{"compound": "single gas-phase pair of neutral Zr and Au atoms", "system": "ΔE = E_pair − ΣE_atom, lowest electronic state identified", "method": "scalar-relativistic PBE0", "remark": "not checked against measurements", "energy relative to the separated atoms at R = 0.8 Å [eV]": 682.2, "energy relative to the separated atoms at R = 0.9 Å [eV]": 411.0, "energy relative to the separated atoms at R = 1 Å [eV]": 252.1, "energy relative to the separated atoms at R = 1.1 Å [eV]": 157.3, "energy relative to the separated atoms at R = 1.2 Å [eV]": 99.28, "energy relative to the separated atoms at R = 1.3 Å [eV]": 63.08}